We ran PBEsol on HSE06 geometries on an As-vacancy complex in germanium-I (at the measured lattice, charge 0, spin 1/2, about Cs symmetry, nucleus: Ge with 4 Ge at 2.44 to 2.49 Å, 5.85 Å from the atom with the most spin, mean of 2 alike) (remark: probably depends on the cell's size; sensitive to the k-mesh; rough, as it's sensitive to the k-mesh; the isotropic part lacks core polarization) and found that its ⁷³Ge isotropic HF parameter a is -6.95 MHz and its anisotropic ⁷³Ge hyperfine coupling constant b (A∥ = a + 2b) is -1.88 MHz.